Calculated properties

Calculations on one additional O atom incorporated in an amorphous Ni$_{50}$Zr$_{50}$ matrix (one supercell, lowest-energy site, neighbors Zr 2.25, Zr 2.26, Zr 2.27, Zr 2.34, Zr 2.34, Zr 2.39 Å) with DFT-r2SCAN (remark: a most stable site has a host atom moved to another place, and a lower one may have been missed; a learned potential made the glass) yield an atoms-in-molecules (AIM) net charge on the O atom of -1.50 e, an approximate partial atomic volume of oxygen of 5.5 Å^3 and a displacement of the most displaced host atom (Ni) of 4.19 angstrom.
Calculations on an O atom (in CH4GaO; bonded to H and Ga, and to Zn of the surface) of the adsorbed product of the step O-GaMe2* + H2O → O-GaMe(OH)* + CH4 (earlier: GaMe3 binds at O-H and loses Me as CH4) on hydroxylated w-ZnO(0001) with a bridging OH coverage of 5.6 nm⁻² (coverage = 0.92/nm2) with r2SCAN on r2SCAN+rVV10 geometries (remark: the slab has an unscreened polarization field; the product may have lower forms) yield a ground-state Bader charge of O of -1.29 e, a Bader charge on core-ionised O, counting the hole's positive charge of -0.81 e and a screening electrons gained by the adsorbate with the core hole (Bader count, which overstates charge transfer) of 0.25.
Calculations on cleavage along a (111) plane decorated with O interstitials in rhodium (Rh) in Fm$\bar{3}$m (Γ_O = 4.0 nm⁻² (1 per 4 primitive 2D cells), cell charge q = 0, cut between atomic planes spaced by 2.19 Å, post-cleavage state with O on the geometry-optimized surface) with DFT-r2SCAN (remark: r2SCAN probably overstates the clean faces' magnetism) yield a QTAIM atomic charge q(O) of -0.79 e, a minimum O-Rh distance of 1.986 angstrom and a height of oxygen relative to the outermost substrate atom of 1.19 angstrom.
With DFT-r2SCAN, we obtain for a complex of a substitutional S impurity at the O site and a substitutional Lu impurity at the Hf site in monoclinic hafnium oxide (charge +1, on the O site with 3 Hf at 2.04 to 2.14 Å, atom: O with 1 S at 1.72 Å, 2 Hf at 2.14 to 2.49 Å and 1 Lu at 2.21 Å, 1.7 Å from the defect) a ground-state Bader charge of O of -1.19 e and a defect-induced change in the Bader charge on oxygen of 0.11 e.
Calculations on an O atom (bonded to C, and to 2 Mo of the surface; one of 2 alike) of intact adsorbed dicobalt hexacarbonyl tert-butylacetylene on adsorbate-free Mo(110) (coverage = 0.65/nm2) with r2SCAN on r2SCAN+rVV10 geometries (remark: partly dissociated, with a bond stretched by over 18%) yield a ground-state Bader charge of O of -1.16 e, a Bader charge on core-ionised O, counting the hole's positive charge of -0.77 e, a screening electrons gained by the adsorbate with the core hole (Bader count, which overstates charge transfer) of 0.81 and a full span of initial-state O 1s XPS shifts within the set of like atoms (highest − lowest) of 0.13 eV.
Calculations on an added O atom (bonded to 1 Ta at 2.02 Å and 2 Hf at 2.12 Å; 1.9 Å into the amorphous HfO2 from the electrode's outer plane) at interstitial O (1.9 Å into the amorphous HfO2 from the electrode's outer plane) in a stack of TaN(001)/a-HfO$_2$/TaN(001) stack with 4.8 extra O atoms per nm² with DFT-r2SCAN (remark: one small model of the interface; the stack has a lower, rebuilt form; includes a wider rearrangement of the stack) yield a ground-state Bader charge of O of -1.27 e and an electron gain on the core-hole atom in bands within about 1 eV of the Fermi level of -0.01.
Calculations on a complex of a vacant O site and a substitutional La impurity at the Zr site in monoclinic zirconia (charge +1, on the O site with 3 Zr at 2.05 to 2.16 Å, atom: O with 2 Zr at 2.00 to 2.11 Å and 1 La at 2.23 Å, 2.2 Å from the defect) with DFT-r2SCAN yield a ground-state Bader charge of O of -1.29 e and a defect-induced change in the Bader charge on oxygen of 0.01 e.
Calculations on an O atom (in HO2; bonded to H and O) of reacted O2 (turned into HO2 (with H from the slab, on C)) on 4H-SiC(000$\bar{1}$) with a full monolayer of hydrogen atop the surface carbon atoms (coverage = 1.02/nm2) with r2SCAN on r2SCAN+rVV10 geometries (remark: other products may be lower) yield a ground-state Bader charge of O of -0.70 e.
With DFT-r2SCAN, we obtain for an interstitial Pt atom in α-alumina (charge +4, atom: O with 4 Al at 1.92 to 2.15 Å and 1 Pt at 1.98 Å, 2.0 Å from the defect) (remark: metastable, as the same atoms form a lower defect) a ground-state Bader charge of O of -1.37 e and a defect-induced change in the Bader charge on oxygen of 0.30 e.
Calculations on an O atom (bonded to H and C; donating 2 H bonds to O) of intact adsorbed acetylacetone (enol) on bare Cu2O(111) (coverage 0.81 per nm²) with r2SCAN on r2SCAN+rVV10 geometries (remark: another termination may be more stable; the surface is metastable, as it has a lower form; includes a rearrangement of the slab) yield a ground-state Bader charge of O of -1.25 e.
Calculations on a surface O atom (bonded to H, and to Si of the adsorbate; accepting 2 H bonds from O, donating an H bond to O; 1.4 Å above the adsorbate-free surface's top heavy atom) beside reacted SiMe3Cl (split into C3H10OSi (with OH from the slab, with no bond to the surface) and Cl (on Ga)) on OH-terminated GaN(0001) with H$_2$O replacing OH on one in four of the top Ga atoms (coverage = 0.95/nm2) with r2SCAN on r2SCAN+rVV10 geometries (remark: the slab has an unscreened polarization field; the surface is metastable, as it has a lower form; other products may be lower) yield a ground-state Bader charge of O of -1.50 e and a Bader charge on core-ionised O, counting the hole's positive charge of -0.88 e.
Calculations on a surface O atom (bonded to Si, and to Sb of the adsorbate; 0.4 Å below the adsorbate-free surface's top heavy atom) beside the adsorbed product of the step O-SbBr2* + H2O → O-SbBr(OH)* + HBr (earlier: SbBr3 binds at O-H and loses Br as HBr) on hydroxylated α-cristobalite SiO$_2$(101) (single silanols, 4.9 OH/nm²) (coverage = 0.61/nm2) with r2SCAN on r2SCAN+rVV10 geometries (remark: the product may have lower forms; less sure, as electrons probably drifted into a level that the hole pulls down) yield a Bader charge on core-ionised O, counting the hole's positive charge of -0.85 e.
Calculations on Ga on In's site next to Zn on In's site in bixbyite In2O3 in Ia-3 (charge -1, on the In site with 6 O at 2.18 Å and the In site with 6 O at 2.13 to 2.23 Å) with DFT-r2SCAN yield a mean Bader charge on 2 O atoms at 3.5 Å from the defect centre of -1.29 e, a net Bader charge of one oxygen atom located 3.6 Å from the centre of the defect of -1.28 e, a net Bader charge of one indium atom located 3.9 Å from the centre of the defect of 1.94 e and a net Bader charge of one indium atom located 4.5 Å from the centre of the defect of 1.93 e.
With r2SCAN on r2SCAN+rVV10 geometries, we obtain for a surface O atom (bonded to 5 Mg, and to Si of the adsorbate; 0.1 Å above the adsorbate-free surface's top heavy atom) beside intact adsorbed SiH3(NMe2) on clean MgO(100) (coverage = 0.71/nm2) a ground-state Bader charge of O of -1.69 e and a Bader charge on core-ionised O, counting the hole's positive charge of -0.98 e.
With r2SCAN on r2SCAN+rVV10 geometries, we obtain for an O atom (bonded to H and C; donating an H bond to O) of intact adsorbed acetylacetone (enol) on adsorbate-free β-Ga$_2$O$_3$(010) (coverage = 0.73/nm2) (remark: the surface is metastable, as it has a lower form; at best metastable, as a reacted form is lower; a bond of the surface opens) a ground-state Bader charge of O of -1.21 e, a Bader charge on core-ionised O, counting the hole's positive charge of -0.78 e and a screening electrons gained by the adsorbate with the core hole (Bader count, which overstates charge transfer) of 0.26.
With DFT-r2SCAN, we obtain for a complex of an interstitial H atom and a vacant O site in C-type scandium oxide (charge +1, atom: O with 4 Sc at 2.02 to 2.18 Å, 4.2 Å from the defect) (remark: the H fills the vacancy) a ground-state Bader charge of O of -1.36 e and a defect-induced change in the Bader charge on oxygen of 0.02 e.